Simulation summary

When the transition state of the gas-phase oxidative addition Rh(C2H4)2(acac) + HBr → RhH(C2H4)2(acac)Br (singlet path; acac: acetylacetonate) is calculated with ωB97X-D3(BJ), the Br-H distance (breaking bond) is 1.88 Å, the Br-H Mayer bond order (breaking bond) is 0.31, the Rh-Br distance (forming bond) is 2.64 Å, the Rh-Br Mayer bond order (forming bond) is 0.64, the Rh-H distance (forming bond) is 1.57 Å and the Rh-H Mayer bond order (forming bond) is 0.58.